Co₄GeSi₃ in R3, +2% [112̄0] uniaxial strain by LAK → calculated Eg 0.00 eV
Mg₂SSe in P3m1 by GW (G0W0@PBE) → calculated Eg 4.33 eV
rock-salt MgS in Fm-3m, +2.25% biaxial strain in the (111) plane, other dimensions held by HSE06@PBE → calculated Eg 3.66 eV
Ga₂ScAlO₆ in P1, (100) in-plane biaxial strain of +1% by DFT (LDA) → calculated Eg 2.96 eV